DFT results

- CH$_3$CCH* → CH$_3$CC* + H* on the Si-terminated Mo$_3$Si(110) surface: RPBE//rev-vdW-DF2 (remark: not checked against measurements) reaction energy at infinite separation of the adsorbed species 0.71 eV
- CH$_3$C(C)C* dissociation to CH$_2$C(C)C* + H* at the (111) surface of nickel: rev-vdW-DF2 (remark: not checked against measurements) reaction energy at infinite separation of the adsorbed species 0.69 eV
- clean Mo(110), reaction Hf(NMe2)4 → Hf(NMe2)3* + NMe2* (Hf(NMe2)4 = tetrakis(dimethylamido)hafnium) at a full inhibitor layer of trimethoxy(propyl)silane (bound by Si(nPr)(OMe)3 → SiC5H13O2* + CH2O* + ½ H2; 2.0 per nm²), simulation cell cross-section 1.54 nm²: optB88-vdW//r2SCAN+rVV10 (remark: not checked against measurements; the inhibitors move aside, over an unknown barrier) final-state energy with products adsorbed, relative to reactants at infinite separation -0.28 eV
- Ti(C$_2$H$_5$)(CH$_3$)Cl$_2$* ⟶ Ti(C$_2$H$_4$)(CH$_3$)Cl$_2$* + H* at the Al-terminated (110) facet of γ-phase TiAl: r2SCAN+rVV10//rev-vdW-DF2 (remark: this method puts whole depositions too far uphill; the slab's lower magnetic state isn't used) reaction energy at infinite separation of the adsorbed species 0.07 eV
- otherwise H-covered Si(001)-2×1 with rebonded SB steps, reaction GeH4(g) → GeH3* + H* (dissociative adsorption) at two neighbouring rebonded atoms at a step's foot (bare Si and bare Si), 4.73 nm² cell: HSE06-D3(BJ)//r2SCAN+rVV10 (remark: not checked against measurements; other bonds change too; the product isn't quite the equation's) reaction energy from separated reactants to product -1.36 eV
- reaction RuO(cod)* → RuO* + cod* on Ru(0001), cod: 1,5-cyclooctadiene: RPBE//rev-vdW-DF2 (remark: this method puts whole depositions too far uphill) reaction energy at infinite separation of the adsorbed species 0.69 eV
- a-Si$_3$N$_4$ surface bearing 4.3 NH$_2$ groups and 4.3 NH groups per nm², reaction pyrrole → NC4H4* + H* (by N-H scission, opening one of the surface's Si-N bonds), simulation cell cross-section 1.16 nm²: ωB97M-V//r2SCAN+rVV10 (remark: not checked against measurements; its edge-sharing tetrahedra may be unusually reactive; one patch of a glass that a learned potential made; the slab has a lower form) annealed-surface reaction energy, separated reactants to adsorbed products -0.73 eV
- the reaction CH2NH* → CH2N* + H* on Ir(111): r2SCAN+rVV10//rev-vdW-DF2 (remark: not checked against measurements) reaction energy at infinite separation of the adsorbed species -0.07 eV
- AlHF* dissociation to AlH* + F* at the (111) surface of rhodium: RPBE//rev-vdW-DF2 (remark: this method puts whole depositions too far uphill; a bond is so stretched that an adsorbate may be little more than its pieces) reaction energy at infinite separation of the adsorbed species 2.37 eV
- SiClCH₃* dissociation into CH₃* and SiCl* on the Co/Si-terminated CoSi(100) surface: r2SCAN+rVV10//rev-vdW-DF2 (remark: not checked against measurements; the slab's lower magnetic state isn't used) reaction energy at infinite separation of the adsorbed species 0.37 eV
- MoCl$_5$* + SiH$_3$* → MoCl$_4$* + SiH$_3$Cl* step on the (112) surface of tetragonal MoSi$_2$ with Si termination: RPBE//rev-vdW-DF2 (remark: this method puts whole depositions too far uphill) reaction energy at infinite separation of the adsorbed species 0.51 eV
- dissociation of adsorbed AlCl₃ into AlCl₂* and Cl* on Al-terminated RuAl(100): RPBE//rev-vdW-DF2 (remark: this method puts whole depositions too far uphill) reaction energy at infinite separation of the adsorbed species 0.34 eV
- dissociation step *CH$_2$NH$_2$ → *CH$_2$ + *NH$_2$ on the (100) facet of TiN terminated by both N and Ti: optB88-vdW//rev-vdW-DF2 (remark: not checked against measurements) reaction energy at infinite separation of the adsorbed species 0.73 eV
- loss of a C atom from CHCHC* to the Pt(111) surface, leaving C$_2$H$_2$* + C*: rev-vdW-DF2 (remark: not checked against measurements) reaction energy at infinite separation of the adsorbed species -0.11 eV
- formation of NH$_2$* and HI* from NH$_3$* and I* on the silicon-terminated TiSi(210) surface (indexed with b < c < a): optB88-vdW//rev-vdW-DF2 (remark: not checked against measurements) reaction energy at infinite separation of the adsorbed species 1.39 eV
- hydroxylated m-ZrO$_2$($\bar{1}$11) with 4.5 bridging OH/nm², reaction O-H* + HfI4 → O-HfI3* + HI, simulation cell cross-section 1.33 nm²: rev-vdW-DF2//r2SCAN+rVV10 (remark: not checked against measurements; other bonds change too) final-state energy with products adsorbed, relative to reactants at infinite separation -1.80 eV, ΔE, separated reactants → separated products -1.29 eV, energy cost of desorbing the volatile by-product 0.51 eV
- bare Cu(111), reaction Et2S → C2H5S* + C2H5* (Et2S = diethyl sulfide), 0.88 nm² cell: optB88-vdW//r2SCAN+rVV10 (remark: not checked against measurements) annealed-surface reaction energy, separated reactants to adsorbed products -0.72 eV
- reaction IrCp(CO)2* + H* → Ir(CO)2* + CpH* on Si-terminated IrSi(011) (axes b < a < c): r2SCAN+rVV10//rev-vdW-DF2 (remark: this method puts whole depositions too far uphill) reaction energy at infinite separation of the adsorbed species -1.39 eV
- bare W(110), reaction Hf(MeCp)2Me(OMe) → Hf(MeCp)2(OMe)* + Me* (Hf(MeCp)2Me(OMe) = methoxo(methyl)bis(methylcyclopentadienyl)hafnium) at a full inhibitor layer of bis(dimethylamino)dimethylsilane (bound by SiMe2(NMe2)2 → SiC4H12N* + C2H6N*; 1.3 per nm²), 1.48 nm² cell: optB88-vdW//r2SCAN+rVV10 (remark: not checked against measurements; a product has no bond to the surface, and might desorb; the inhibitors move aside, over an unknown barrier) final-state energy with products adsorbed, relative to reactants at infinite separation 0.52 eV
- Si(001)-2x1:H containing one C atom in the subsurface position right below the reaction site, reaction H* + H* → H2(g) (recombinative desorption) at the two atoms of one dimer (Si-H and Si-H), periodic surface cell, 2.36 nm²: HSE06-D3(BJ)//r2SCAN+rVV10 with a CCSD(T) cluster correction (remark: not checked against measurements) ΔE to the non-interacting products (reaction energy) 2.28 eV, ΔE$_{rxn}$ (adsorbed products, before desorption) 2.20 eV, energy needed to release the adsorbed product into the gas phase 0.08 eV
- amorphous SiO2 with 4.1 OH per nm², reaction [C6H4N3]* + Ru(tmm)(CO)3 → [C6H4N3]Ru(tmm)(CO)2* + CO (Ru(tmm)(CO)3 = tricarbonyl(trimethylenemethane)ruthenium) at a full inhibitor layer of benzotriazole (bound by benzotriazole + OH* → C6H4N3* + H2O; 2.1 per nm²), less one molecule per cell,, 1.45 nm² cell: r2SCAN+rVV10 (remark: not checked against measurements; one patch of a glass that a learned potential made; the reference layer relaxed to a lower form; the slab has a lower form) final-state energy with products adsorbed, relative to reactants at infinite separation 0.75 eV, ΔE, separated reactants → separated products 0.93 eV
- the reaction SiH3CH3* → SiH2CH3* + H* on Si-terminated NiSi2(111): RPBE//rev-vdW-DF2 (remark: not checked against measurements) reaction energy at infinite separation of the adsorbed species -0.61 eV
- amorphous Al2O3 with 7.2 OH per nm², reaction [C2H5O]* + HfCl4 → Cl* + [C2H5O]HfCl3 at a full inhibitor layer of ethanol (bound by EtOH + OH* → C2H5O* + H2O; 5.4 per nm²), 1.11 nm² cell: r2SCAN+rVV10 (remark: not checked against measurements; one patch of a glass that a learned potential made; the slab has a lower form) ΔE, separated reactants → separated products -0.30 eV
- reaction Pt(CH3)2(cod)* + H* → Pt(CH3)(cod)* + CH4* on Si-terminated PtSi(011) (axes b < a < c), cod: 1,5-cyclooctadiene: rev-vdW-DF2 (remark: this method puts whole depositions too far uphill) reaction energy at infinite separation of the adsorbed species -0.35 eV